tetragonal BaCd<sub>3</sub>Te<sub>4</sub> in #123 was studied in PBEsol (remark: without LO-TO splitting), where its highest optical phonon frequency at Γ equals 177 1/cm.